Calculated properties

[RPBE] Bi monomer on Fe(100): distance to the closest Fe atom at the transition state for the easiest surface hop = 2.64 Å, adatom z coordinate at the saddle point of the easiest hop, with the clean surface's topmost atom at z = 0 = 2.29 Å, Bader charge at the saddle point of the lowest-barrier hop = -0.21 e, Hirshfeld spin moment (absolute value) of the diffusing adatom at the top of the lowest hopping barrier = 0.29 μB
[DFT (LDA)] perovskite cell of 8 SrTiO₃ units with co-substitution of 2 Sr by Ba and 2 Ti by Zr, single quasirandom configuration, fully relaxed at zero pressure (remark: not checked against measurements): energy with respect to 0.75 SrTiO₃ + 0.25 BaZrO₃ in their perovskite phases = 119.1 meV per formula unit
[RPBE ΔSCF on r2SCAN+rVV10 geometries] bare (100)-oriented copper surface, C atom (in CO; bonded to O, and to 4 Cu of the surface) of reacted Mo(CO)6 (split into C5MoO5 (on Cu) and CO (on Cu)), θ = 0.99 nm⁻² (remark: not checked against measurements; other products may be lower): C 1s core-level shift (work function of the adsorbate-free surface added) with respect to C bound to O and Mo in gaseous molybdenum hexacarbonyl = -3.34 eV
[DFT (r2SCAN)] ZB gallium(III) arsenide, Moᵢ, spin state with total moment 1 μB for defect charge +1 and 0 μB for defect charge 0 (remark: such barriers missed their lab check, and real ones can be far lower): electron capture barrier Eb (classical, CCD, initial charge state q = +1) = 0.06 eV, ΔEb for e⁻ capture (Marcus), initial charge state +1 = 0.05 eV, non-radiative hole-capture barrier by Marcus theory, starting from charge state 0 = 0.36 eV
[DFT (r2SCAN)] oxygen at an interstitial site near the junction of orthorhombic-phase Hf₀.₅Zr₀.₅O₂(100) and amorphous SiO₂, 1.0 Å into the amorphous SiO2 from interface 2, bonded to 1 O at charge +2, bonded to 1 Hf + 1 Si at charge -2, Fermi level at the VBM of orthorhombic Hf0.5Zr0.5O2, against O2 molecules (remark: one site in one model; not checked against measurements): defect formation energy in charge state 0 = 0.85 eV
[HSE06 on r2SCAN geometries] amorphous oxide of In and Ga in the atomic ratio 1:2, In atom (bonded to 6 O at 2.12 to 2.19 Å), defect-free, melt-quenched sample 6 (remark: such values missed their lab check, which had only other elements; a learned potential made the glass): ¹¹⁵In nuclear quadrupole coupling constant (C_Q) = 110 MHz
[dielectric-dependent r2SCAN hybrid on r2SCAN geometries] boron arsenide (space group F4̄3m), substitutional In on the B site at the B-core 30° Shockley partial, Burgers vector 1/6⟨112⟩, line along ⟨110⟩, glide plane (111), core structure: glide set, with its core atoms paired along the line, one defect per 13.5 Å of line (remark: the same calculation in r2SCAN missed its lab check in Si): defect–dislocation binding energy for q = 0, positive for attraction = 1.15 eV
[harmonic transition-state theory on rev-vdW-DF2] the reaction Ni(dmap)* → Ni(CH3N(CH3)CH2C(CH3)O)* + H* on Al-terminated Ni2Al3(10-11), dmap: 1-dimethylamino-2-propoxide (remark: this method missed its lab check on barriers): log10 of the forward rate constant in s⁻¹ at 200 °C = -0.5, log10 of the forward rate constant in s⁻¹ at 300 °C = 1.9, log10 of the forward rate constant in s⁻¹ at 400 °C = 3.7, log10 of the site-normalized backward rate constant in s⁻¹ at unit coverages, 300 °C = 4.3
[transition-state theory on RPBE with PBEsol's prefactor] a single Ru adatom at a close-packed step of Pd(100) (remark: the same calculation in r2SCAN+rVV10 missed its lab check on barriers; the adatom is metastable, as it's lower once it enters or rearranges the surface; the slab's magnetism may be an artefact): per-path rate constant for hopping along the foot of the step at 25 °C = 95 s⁻¹, per-path rate constant for hopping along the foot of the step at 100 °C = 13000 s⁻¹, per-path rate constant for hopping along the foot of the step at 250 °C = 3.7e+06 s⁻¹, per-path rate constant for hopping along the foot of the step at 400 °C = 8.3e+07 s⁻¹
[r2SCAN ΔSCF on r2SCAN+rVV10 geometries] α-cristobalite SiO2(101) with 2.4 OSiMe3 and 2.4 OH per nm², surface O atom (bonded to H and Si, and to Ta of the adsorbate; 3.4 Å below the adsorbate-free surface's top heavy atom) beside intact adsorbed TaF5, coverage 0.61 per nm² (remark: its lab check passed, but had no case like this; one of several forms of this termination): O 1s core-level binding energy (CLBE, from the surface's pre-adsorption vacuum level, aligned to one measured peak) = 539.29 eV, O 1s core-level shift with respect to the substrate line = 2.02 eV, O 1s CLS in the initial-state approximation, relative to the substrate peak = 1.80 eV, O 1s XPS shift due to final-state effects, measured from the substrate's own peak = 0.22 eV
[B3LYP-D4/C-PCM] 1st TS of In-P scission in InP wet etching (etchant HF, water solvent, cluster model In(OH)₂(H₂O)-PH₂), 1 further explicit water, etchant at 1 mol/L, a path on which the metal first binds the new group; at this point: H transfer: In(central)–P(leaving) bond length = 2.542 Å, magnitude of the unstable-mode frequency = 742 cm^-1
[r2SCAN + harmonic transition-state theory] trinickel silicide (space group Pm3̄m), diffusion of interstitial I, resting configuration: I substitutes for Si and expels it, in I2 gas at 1 bar, ideal dilute solution without compound formation (remark: not checked against measurements; the lowest interstitial has a host atom off its site, which may take a high barrier to reach; the whole cell distorts with the interstitial, so it may depend much on the cell's size; the small cell strains the interstitial, raising its energy; the small cell strains the saddle, raising its energy; one saddle of the network is mostly a move of host atoms, with an assumed prefactor; a lower path may have been missed; reaching this path from the most stable site may cost more): log10 P (permeability in atoms/m/s, T = 100 °C) = -117.9, log10 P (permeability in atoms/m/s, T = 400 °C) = -57.7, log10 P (permeability in atoms/m/s, T = 800 °C) = -29.6
[DFT (r2SCAN)] ruthenium metal (space group P6₃/mmc), ordered alloy with S substituting for 1 of 16 Ru atoms, neutral Ru15S cell of symmetry Pm, in tension along [0001], other stresses relaxed (remark: the cell distorts with no load, and only one orientation of that was followed): lateral strain ε_lat parallel to [21̄1̄0] at 1% axial extension = -0.2 %, lateral strain ε_lat parallel to [21̄1̄0] at 2.5% axial extension = -0.5 %, lateral strain ε_lat parallel to [21̄1̄0] at 5% axial extension = -0.9 %, lateral strain ε_lat parallel to [21̄1̄0] at 7.5% axial extension = -1.2 %, lateral strain ε_lat parallel to [21̄1̄0] at 8.8% axial extension = -1.5 %, lateral strain ε_lat parallel to [21̄1̄0] at 9.4% axial extension = -1.7 %
[rev-vdW-DF2] MoBr₄ on O/Mo(110) at an O precoverage of 10.7 atoms/nm², lateral cell area: 1.12 nm² (remark: this method missed its lab check on clean surfaces; a bond is so stretched that an adsorbate may be little more than its pieces; the layer rearranges into a higher form than its reference, and a lower one may exist; it may split as it lands; the layer has a lower arrangement that the search missed): chemisorption or physisorption energy (negative if bound) = -3.15 eV
[DFT (r2SCAN)] added fluorine atom in amorphous Ta₅₀N₃₂O₁₈, averaged over structural models, ZPE neglected (remark: not checked against measurements; a site's energy may be too low, if the glass itself settled; a cell of the glass isn't fully settled; a most stable site has a host atom moved to another place, and a lower one may have been missed; a learned potential made the glass): solution energy per atom at the energetically most favourable site, relative to F₂(g) = -4.51 eV
[r2SCAN+rVV10] Bi₃SbTe₆ (space group R3̄m), Sn(Te), chemically ordered alloy, 6c position with a first shell of 3 Bi at a mean radius of 3.07 Å: nearest-neighbour distance dNN of Sn (neighbour: Te), charge +4 = 2.94 Å, Sn displacement from the ideal lattice site, charge state +4 = 1.23 Å, nearest-neighbour distance dNN of Sn (neighbour: Te), charge 0 = 2.98 Å, Sn displacement from the ideal lattice site, charge state 0 = 0.75 Å
[hybrid DFT (HSE06)] HfZrO4 (space group Pc), La on Hf's site next to W on Hf's site, an ordered alloy, in its lowest form at each charge (remark: not checked against measurements): relaxation volume ΔV_rel of the -1 charge state, Fermi energy at the valence band edge = 11.9 Å³, Ω_rel for q = -1 with EF at the conduction-band minimum = 10.2 Å³
[DD-PBE0 on HSE06 geometries] 3C-silicon carbide (space group F4̄3m), B(C)-B(C), 3C polytype, charge -1, spin 1/2, about C2v symmetry, nucleus: C with 4 Si at 1.88 to 1.91 Å, 3.11 Å from the atom with the most spin, mean of 2 alike: carbon-13 contact hyperfine coupling = 18.0 MHz, ¹³C anisotropic hyperfine parameter b (A∥ = a + 2b) = 5.02 MHz, spin density integrated over the atom's Voronoi cell = 0.048 electrons
[DFT (r2SCAN)] wurtzite AlN (space group P63mc), Ca on Al's site next to Ti on Al's site, in its lowest form at each charge (remark: not checked against measurements): relaxation volume ΔV_rel of the -1 charge state, Fermi energy at the valence band edge = 17.3 Å³, Ω_rel for q = -1 with EF at the conduction-band minimum = 10.6 Å³, dΔE_f/dε for (001) in-plane biaxial strain (positive in tension), q = -1, εF = 0 at the VBM = -540 meV/%, strain derivative of the defect formation energy for uniaxial stress along [100] (tensile strain positive), charge state -1, EF at the VBM, minimum over defect orientations = -193 meV/%, max ∂E_form/∂ε for [100] uniaxial stress, tension positive, maximum taken over orientations, charge state q = -1, εF = VBM = -191 meV/%
[DFT (r2SCAN)] monoclinic zirconium dioxide (space group P2₁/c), Y(Zr)-Y(Zr), in the q = 0 charge state: q_Bader(O) for one atom 1.3 Å from the defect center = -1.40 e, q_Bader(O) for one atom 2.0 Å from the defect center = -0.74 e, q_Bader(O) for one atom 2.5 Å from the defect center = -1.33 e, q_Bader(O) for one atom 2.8 Å from the defect center = -1.37 e, q_Bader(O) for one atom 2.9 Å from the defect center = -1.36 e, q_Bader(O) for one atom 3.0 Å from the defect center = -1.37 e
[PBEsol on HSE06 geometries] o-hafnia (space group Pca2₁), Zr(Hf)-Si(Hf), charge +1, spin 1/2, about C1 symmetry, nucleus: O with 1 Zr at 2.00 Å and 2 Hf at 2.13 to 2.22 Å, 2.84 Å from the atom with the most spin (remark: the electron may be partly the host's own): isotropic ¹⁷O HFCC = -3.52 MHz, uniaxial hyperfine constant b of the oxygen-17 nucleus (A∥ = a + 2b) = -5.98 MHz, oxygen-17 quadrupole coupling constant (QCC) = 1.52 MHz, spin density integrated over the atom's Voronoi cell = 0.037 electrons
[LAK on r2SCAN geometries] amorphous oxide of In and Zn in the atomic ratio 1:5, O atom (bonded to 1 In and 3 Zn; 3.02 Å from the defect) at an O vacancy holding one H (charge +1; as H on metal; the missing O was bonded to 2 In and 2 Zn; nearest metals Zn at 2.0 Å, Zn at 2.0 Å, In at 2.2 Å, In at 2.9 Å and Zn at 3.2 Å) (remark: such values missed their lab check; a learned potential made the glass): ¹⁷O quadrupolar coupling constant C_Q = 2.31 MHz
[DFT (r2SCAN)] amorphous oxide of Ga and Zn in the atomic ratio 1:5, Zn atom (bonded to 4 O; 3.66 Å from the defect) at an O vacancy holding two H (charge +2; as one H on metal and a hydroxyl; the missing O was bonded to 4 Zn; nearest metals Zn at 1.9 Å, Zn at 2.0 Å, Zn at 2.4 Å, Zn at 2.7 Å and Zn at 3.5 Å) (remark: such values missed their lab check; a learned potential made the glass; the sign means little, as η is near 1): ⁶⁷Zn quadrupolar coupling constant C_Q = 26.0 MHz, asymmetry parameter of the nuclear quadrupole interaction = 0.97
[BEEF-vdW on rescaled rev-vdW-DF2 geometries] one Rh atom filling a single Ti vacancy 0.8 Å beneath the Si/Ti-terminated (210) facet of TiSi, axes b < c < a (remark: the same calculation in rev-vdW-DF2 missed its lab check on pure metals): E_f(Rh_Ti) with respect to solid Rh and Ti = 0.39 eV, E_segr from a like site at 5.1 Å depth to this site (negative if exothermic) = -0.75 eV
[a mean-field microkinetic model on optB88-vdW//rev-vdW-DF2 (worse than guessing on published processes)] thermal ALD of Al3Ti on Al-terminated Al3Ti(110) from TiCpCl3, then Al(N(CH3)2)3, then H2, doses: 10 Pa for 2 s then 100 Pa for 10 s then 100 Pa for 10 s, with 5 s purges (remark: this model missed its lab check; the model has no sink for the precursor's carbon, so any that stays limits growth; no growth of Al3Ti, with solid TiC favoured; that may be false, as this functional puts deposition too far uphill): net Al gain per ALD cycle at a substrate temperature of 300 °C = -0.091 atoms/nm², net Ti gain per ALD cycle at a substrate temperature of 300 °C = 0.00 atoms/nm²
[PBEsol ΔSCF on r2SCAN+rVV10 geometries] bare (111) face of Cu₂O, C atom (in C3H7Cl2Si; bonded to 3 H and C) of reacted Si(nPr)Cl3 (split into C3H7Cl2Si (on Cu and O) and Cl (on Cu)), θ = 0.81 nm⁻² (remark: its lab check passed, but had no case like this; another termination may be more stable; the surface is metastable, as it has a lower form; includes a rearrangement of the slab; other products may be lower): C 1s core-level binding energy (CLBE, from the surface's pre-adsorption vacuum level, aligned to one measured peak) = 289.63 eV
[RPBE//rev-vdW-DF2] the reaction MoBr4(g) + NH3(g) → MoN(s) + 1/2 Br2(g) + 3 HBr(g) (remark: this method missed its lab check, putting depositions too far uphill): electronic contribution to the reaction energy = 1.88 eV, Gibbs free energy of reaction at 200 °C and 1 bar partial pressure of each gas = 0.85 eV, Gibbs free energy of reaction at 300 °C and 1 bar partial pressure of each gas = 0.71 eV, Gibbs free energy of reaction at 400 °C and 1 bar partial pressure of each gas = 0.56 eV
[harmonic transition-state theory on optB88-vdW//rev-vdW-DF2] the reaction Ru(CO)5* → Ru(CO)4* + CO* on Al-terminated RuAl(100) precovered with 22.3 Ru per nm², 1.61 nm² cell (remark: the same calculation in rev-vdW-DF2 missed its lab check on clean surfaces' barriers; the program warned about an electronic state; an adsorbed state may be short-lived; it may split as it lands; the search may have missed a lower arrangement of the layer; no saddle was found on the path; may be too fast, as any rise to the separated fragments isn't counted): log10 of the forward rate constant in s⁻¹ at 200 °C = 11.5, log10 of the forward rate constant in s⁻¹ at 300 °C = 11.8, log10 of the forward rate constant in s⁻¹ at 400 °C = 12.0
[hybrid DFT (HSE06)] bixbyite indium(III) oxide (space group Ia3̄), V(In)-Mo(In), charge +1, spin 1/2, on the In site with 6 O at a mean 2.18 Å and the In site with 6 O at a mean 2.19 Å, about C1 symmetry, nucleus: In with 6 O at 2.11 to 2.22 Å, 2.16 Å from the atom with the most spin (remark: this charge is never the stable one): e²Qq/h of ¹¹⁵In = -108 MHz, nuclear quadrupole coupling asymmetry η = 0.54, spin density integrated over the atom's Voronoi cell = -0.006 electrons, l = 0 projected spin population in the atom's PAW sphere = -0.005 electrons, p-projected spin magnetization within the atom's PAW sphere = -0.007 electrons, integrated d spin density inside the atomic PAW sphere = 0.001 electrons
[DFT (r2SCAN)] a-InGaZnO (In:Ga:Zn = 1:2:1) with one O atom replaced by F, O site, d(Ga–O) = 1.82, 1.90 Å and d(In–O) = 2.20 Å in the defect-free cell (remark: a learned potential made the glass; not checked against measurements; one site in one model): Fermi level, counted upwards from the conduction band minimum, at which the ion takes two electrons and parts into a neutral O vacancy and a distant ion (charge +1) = 0.63 eV
[DFT (r2SCAN)] rhombohedral LaAlO3 (space group R-3c), N on O's site next to a vacancy of Al, in its lowest form at each charge (remark: rough, as the host's stress is far from linear; the supercell may bias an open shell's anisotropy; not checked against measurements): dΔE_f/dε for (001) in-plane biaxial strain (positive in tension), q = +1, εF = 0 at the VBM = -115 meV/%, strain derivative of the defect formation energy for uniaxial stress along [100] (tensile strain positive), charge state +1, EF at the VBM, minimum over defect orientations = -86 meV/%, max ∂E_form/∂ε for [100] uniaxial stress, tension positive, maximum taken over orientations, charge state q = +1, εF = VBM = 11 meV/%
[r2SCAN-D4//ωB97X-D3(BJ)] the gas-phase dissociative electron attachment e⁻ + V(NtBu)H3 → VH3⁻ + NtBu (remark: not checked against measurements; the double hybrid and the other functionals disagree): Eth (thermochemical, 0 K) = 3.04 eV